First-principles data

HSE06 gives Pb<sub>3</sub>Se<sub>2</sub>Te(110) surface (P2/m, #10) (7.6 Å slab) an ionization potential of 5.19 eV.
MS1 predicts that a film, in (10-10) orientation, of Cu<sub>2</sub>Ti (roughly 7 Å in thickness, outermost Cu sites occupied by Co) (remark: doubtful) has a work function of 4.46 eV.
RS-DDH gives a neutral Zn vacancy defect (site 3 of 3) in Cd<sub>2</sub>Mg<sub>3</sub>O<sub>8</sub>Zn<sub>3</sub> (Cm, #8) (simulation box of 32 atoms) (remark: doubtful) a calculated widest gap near the Fermi level of 1.794 eV.
LDA gives TaSn2 (I4/mcm) a density of states within about 0.4 eV of the Fermi level of 0.597 states/eV per atom.
optPBE-vdW predicts that Co<sub>2</sub>La<sub>3</sub>N<sub>3</sub>Si<sub>2</sub>(100) surface (I4/mmm, #139) (7.5 Å slab) (remark: doubtful: it includes the strain energy of another functional's geometry) has a surface energy of 1.65 J/m².
PBEsol0 predicts that RaB2SnO6 (R-3) has a calculated widest gap near the Fermi level of 6.153 eV and a calculated gap between filled and empty levels of 6.153 eV.
r²SCAN predicts that a neutral La vacancy defect in La<sub>2</sub>N<sub>3</sub>Ru (Immm, #71) (30-atom host supercell, chemical potentials taken from the elemental phases) has a defect formation energy of 7.19 eV.
r²SCAN gives a film, in (0001) orientation, of NiPd<sub>3</sub> (roughly 9 Å in thickness, outermost Pd sites occupied by Pt) a spin polarisation near the Fermi level of -54.52 % and a largest spin moment on one atom of 1.166 μB.
r²SCAN predicts that Fe substituting for Pt in CaPtIn5 (P4/mmm) (1 in 4) has a density of states within about 0.4 eV of the Fermi level of 0.355 states/eV per atom, a spin polarisation near the Fermi level of -7.21 %, a net spin moment of the cell of 2.257 μB and a largest spin moment on one atom of 2.604 μB.
r²SCAN predicts that Br substituting for I (site 2 of 2) in K2ScTlI6 (R3) (1 in 24) has a substitution energy of -0.57 eV.
PBEsol gives CaFeRuSi<sub>2</sub> (I-4m2, #119) a density of states within about 0.4 eV of the Fermi level of 0.765 states/eV per atom.
PBEsol predicts that C<sub>3</sub>Nb<sub>2</sub>Ti (C2/m, #12) has a calculated band gap of 0.00 eV.